Calculated properties

r2SCAN meta-GGA run on niobium disilicide (NbSi2) (#180), one added atom of gallium, having taken the site of one Si, which it pushed off finished: local magnetic moment on Ga = 0 μ_B, Ω_rel = 20.1 Å3, shortest gallium-silicon distance = 2.26 angstrom, shortest gallium-niobium distance = 2.52 angstrom